Simulation summary

DFT-r2SCAN predicts that Cu interstitial migration in NiSi (Pnma) (axes b < a < c) has a Bader charge of Cu (in the lowest state) of -0.07 e, a magnetic moment of Cu (in the lowest state) of 0.0 μB, a relaxation volume (in the lowest state) of 15.6 Å³, a shortest Cu-Si distance (in the lowest state) of 2.33 Å and a shortest Cu-Ni distance (in the lowest state) of 2.46 Å. r2SCAN on r2SCAN+rVV10 geometries predicts that a surface Cu atom (bonded to 9 Cu, and to C of the adsorbate; 0.2 Å above the adsorbate-free surface's top heavy atom; one of 2 alike) beside intact adsorbed MgCp2 on bare Cu(111) slab (coverage 1.14 per nm²) (remark: partly dissociated, with a bond stretched by over 18%; at best metastable, as a reacted form is lower) has a Bader charge of Cu (ground state) of 0.12 e and a Bader charge of Cu (with the core hole, counting its charge) of 0.62 e. r2SCAN on r2SCAN+rVV10 geometries predicts that a surface Cu atom (bonded to O; 2.8 Å below the adsorbate-free surface's top heavy atom) beside the adsorbed product of the step HfCl4 → HfCl3* + Cl* on bare, unpassivated (111) Cu2O (coverage 0.81 per nm²) (remark: another termination may be more stable; the surface is metastable, as it has a lower form; the product may have lower forms; less sure, as electrons probably drifted into a level that the hole pulls down) has a Bader charge of Cu (with the core hole, counting its charge) of 0.73 e. DFT-r2SCAN gives Cu diffusion by exchange with a vacancy in Ta (Im-3m) (on Ta's site, paired with a vacancy of Ta) a Bader charge of Cu (at the transition state) of -0.60 e, a magnetic moment of Cu (at the transition state) of 0.0 μB, a relaxation volume (at the transition state) of -11.5 Å³ and a shortest Cu-Ta distance (at the transition state) of 2.73 Å. DFT-r2SCAN gives Cu interstitial in a-Ta4N (relaxed from the largest voids, mean over sites) (remark: a learned potential made the glass) a Bader charge of Cu (at rest) of -0.98 e, a Bader volume of Cu (at rest) of 14.7 Å³, a magnetic moment of Cu (at rest) of 0.0 μB and a distance from Cu to its nearest atom (at rest) of 2.43 Å. DFT-r2SCAN gives Cu interstitial in a-InGaZnO4 (charge +1, mean over cells) (remark: a learned potential made the glass) a Bader charge of Cu (at the transition state of migration) of 0.69 e, a net spin moment (at the transition state of migration) of 0 μB, a distance from Cu to its nearest atom (at the transition state of migration) of 1.88 Å and a strain energy of the glass (at the transition state of migration) of 1.67 eV. DFT-r2SCAN predicts that an extra Cu atom in amorphous Al2SiO5 (charge +1, mean over cells' lowest sites) (remark: a learned potential made the glass) has a Bader charge of Cu of 0.71 e and a net spin moment of 0 μB. DFT-r2SCAN predicts that Cu_i in Ta2C (P-3m1) has a Bader charge of Cu of -1.44 e, a magnetic moment of Cu of 0.0 μB, a relaxation volume of 15.1 Å³, a shortest Cu-Ta distance of 2.34 Å and a shortest Cu-C distance of 2.52 Å. DFT-r2SCAN gives Cu interstitial in a-HfSiO4 (charge -1, mean over cells' lowest sites) (remark: a learned potential made the glass) a Bader charge of Cu of 0.04 e and a net spin moment of 0 μB. DFT-r2SCAN gives Cu_i in corundum (Al2O3) (charge +1, atom: Cu with 6 O at 2.06 Å and 2 Al at 2.18 to 2.19 Å, part of the defect) a Bader charge of Cu (ground state) of 0.54 e.